Simulation summary

Task: estimate the r2SCAN result for AgPd5Se8 [F-43m] (remark: metallic, and in good metals electrons carry most of the heat).
Answer: Pugh's ratio B/G 5.30, P-wave velocity VP 3.93 km/s, shear-wave speed cs 1.53 km/s, mean acoustic wave velocity 1.73 km/s, Debye characteristic temperature 185 K and theoretical minimum κL 0.50 W/mK

Task: estimate the r2SCAN result for Mn2Ni3P [R-3m] (remark: metallic, and in good metals electrons carry most of the heat).
Answer: Pugh's ratio B/G 1.65, P-wave velocity VP 6.40 km/s, shear-wave speed cs 3.70 km/s, mean acoustic wave velocity 4.11 km/s, Debye characteristic temperature 538 K and theoretical minimum κL 1.5 W/mK

Q: What does r2SCAN give for Ti6Co5Pt [Immm] (remark: metallic, and in good metals electrons carry most of the heat)?
A: The Pugh's ratio B/G is 2.05, the P-wave velocity VP is 5.99 km/s, the shear-wave speed cs is 3.25 km/s, the mean acoustic wave velocity is 3.63 km/s, the Debye characteristic temperature is 451 K and the theoretical minimum κL is 1.2 W/mK.

Task: estimate the r2SCAN result for orthorhombic CrSn₂Se₄ [No. 55] (remark: metallic, and in good metals electrons carry most of the heat).
Answer: Pugh's ratio B/G 1.78, P-wave velocity VP 2.45 km/s, shear-wave speed cs 1.39 km/s, mean acoustic wave velocity 1.55 km/s, Debye characteristic temperature 156 K and theoretical minimum κL 0.34 W/mK

Task: estimate the r2SCAN result for tetragonal In₂Ga₉Al [No. 123] (remark: metallic, and in good metals electrons carry most of the heat).
Answer: Pugh's ratio B/G 4.50, P-wave velocity VP 3.31 km/s, shear-wave speed cs 1.37 km/s, mean acoustic wave velocity 1.55 km/s, Debye characteristic temperature 171 K and theoretical minimum κL 0.46 W/mK

Q: What does r²SCAN+U give for orthorhombic Ti₂O₃ [No. 71]?
A: The Pugh's ratio B/G is 2.29, the P-wave velocity VP is 8.34 km/s, the shear-wave speed cs is 4.38 km/s, the mean acoustic wave velocity is 4.90 km/s, the Debye characteristic temperature is 651 K and the theoretical minimum κL is 1.9 W/mK.
In the lab, Ti2O3 (phase not stated) shows a Debye temperature of 672 K (3 to 15 K, calorimetric, low-temperature heat capacity). In the lab, Ti2O3 (α-Al2O3 type, R-3c) shows a longitudinal speed of sound of 8.535 km/s (296 K, Hill average of single-crystal constants, ultrasonic pulse) and a transverse speed of sound of 4.543 km/s (296 K, Hill average of single-crystal constants, ultrasonic pulse).

Q: What does r2SCAN give for monoclinic BaMg₃Pt₂ [No. 12] (remark: metallic, and in good metals electrons carry most of the heat)?
A: The Pugh's ratio B/G is 2.41, the P-wave velocity VP is 3.54 km/s, the shear-wave speed cs is 1.83 km/s, the mean acoustic wave velocity is 2.05 km/s, the Debye characteristic temperature is 215 K and the theoretical minimum κL is 0.50 W/mK.

Q: What does r2SCAN give for Nd3SbO7 [Cmcm]?
A: The Pugh's ratio B/G is 1.89, the P-wave velocity VP is 6.25 km/s, the shear-wave speed cs is 3.48 km/s, the mean acoustic wave velocity is 3.88 km/s, the Debye characteristic temperature is 472 K and the theoretical minimum κL is 1.2 W/mK.

Q: What does r2SCAN give for triclinic AgSO₄·H₂O [No. 2]?
A: The Pugh's ratio B/G is 2.14, the P-wave velocity VP is 3.89 km/s, the shear-wave speed cs is 2.09 km/s, the mean acoustic wave velocity is 2.33 km/s, the Debye characteristic temperature is 310 K and the theoretical minimum κL is 0.90 W/mK.

Q: What does r2SCAN give for cubic Ba₂HoRuO₆ [No. 225]?
A: The Pugh's ratio B/G is 1.75, the P-wave velocity VP is 6.07 km/s, the shear-wave speed cs is 3.46 km/s, the mean acoustic wave velocity is 3.85 km/s, the Debye characteristic temperature is 470 K and the theoretical minimum κL is 1.2 W/mK.

Q: What does r2SCAN give for Na2Ca2(CO3)3 [Amm2]?
A: The Pugh's ratio B/G is 1.89, the P-wave velocity VP is 6.64 km/s, the shear-wave speed cs is 3.70 km/s, the mean acoustic wave velocity is 4.12 km/s, the Debye characteristic temperature is 535 K and the theoretical minimum κL is 1.5 W/mK.

Task: estimate the r2SCAN result for tetragonal Co₅Sn₇ [No. 107] (remark: metallic, and in good metals electrons carry most of the heat).
Answer: Pugh's ratio B/G 1.50, P-wave velocity VP 4.59 km/s, shear-wave speed cs 2.73 km/s, mean acoustic wave velocity 3.02 km/s, Debye characteristic temperature 345 K and theoretical minimum κL 0.82 W/mK